First-principles data

crystal	symmetry	system	functional	result
Ca₃Mg₄	I4/mmm	-	SevenNet-l3i5 (machine-learned potential)	bulk modulus 26 GPa
Si₂S	P2₁/m	-	r²SCAN+rVV10	shear modulus (Hill average) 30.03 GPa; Young's modulus (Hill average) 72.33 GPa; Poisson's ratio (Hill average) 0.204
AgCuAl₃	P3̄m1	(112̄0) face, slab thickness = 8.4 Å	HSE06	work function 4.46 eV
Ni₅GeAs₂	-	(001) slab, around 11 Å in thickness, indices relative to the ordered structure's axes, outermost As exchanged for Sb	HSE12s+SOC	calculated band gap 0.00 eV